Calculations on a Hf atom (bonded to 6 O at 1.96 to 2.47 Å; 3.4 Å from the defect's centre; 1.0 Å into the amorphous HfO2 from the interface) at an O vacancy with added NH (charge +2; 1.3 Å into the amorphous In2O3 from the interface) in a stack of amorphous In2O3 capped with amorphous HfO2 with HSE06 (remark: one small model of the interface; includes a wider rearrangement of the stack) yield an IAO atomic charge of hafnium in the electronic ground state of 1.56 e. With r2SCAN on HSE06 geometries, we obtain for N_i-As_Si in Si-I (charge +1, spin 1/2, about C1 symmetry, nucleus: Si with 4 Si at 2.37 to 2.46 Å, 3.3 Å from the atom with the most spin) (remark: this charge is never the stable one) a spin-up minus spin-down electron count in the atom's Voronoi cell of 0.054 electrons. With optB88-vdW//rev-vdW-DF2, we obtain for *BHF → *BH + *F over Mo(111) (remark: not checked against measurements) a reaction energy at infinite separation of the adsorbed species of -0.38 eV. Calculations on the elementary step SiFCH3* → SiCH3* + F* on Si-terminated MoSi2(10-11) (hexagonal phase) with RPBE//rev-vdW-DF2 (remark: not checked against measurements) yield a reaction energy at infinite separation of the adsorbed species of -0.15 eV. Calculations on the Ag-containing symmetric tilt CSL boundary Σ13 (510)[001] in fcc-Cu (occupying Cu lattice sites, 3.07 solutes per nm²) with r²SCAN yield a minimum Ag–Cu separation of 2.65 Å, a Bader charge on the silver solute of -0.03 e and an expansion normal to the boundary relative to the clean boundary of 0.09 Å. With HSE06, we obtain for interstitial H in monoclinic HfO2 in P21/c (in the lowest form on its migration path) (remark: a rival form or path lies close; not checked against measurements) a ΔV_rel (q = +1, EF = EV) of 0.7 Å3 and a ΔV_rel (q = +1, EF = EC) of 0.8 Å3. Calculations on N2H4* dissociation to 2 NH2* on the Ir(111) surface covered with 7.8 NH per nm² (1.03 nm² surface supercell) with optB88-vdW//rev-vdW-DF2 (remark: the same calculation in rev-vdW-DF2 missed its lab check on clean surfaces' barriers; the layer rearranges into a higher form than its reference, and a lower one may exist; the barrier may be too high, as the path starts above the reactants' lowest state) yield a forward barrier Ea,fwd, referenced to the adsorbed reactant of 0.58 eV. Calculations on Cl atom loss from gaseous GeCl2(NH3) to form GeCl(NH3) with r2SCAN-D4//ωB97X-D3(BJ) (remark: not checked against measurements) yield a bond dissociation energy at 0 K of 4.17 eV.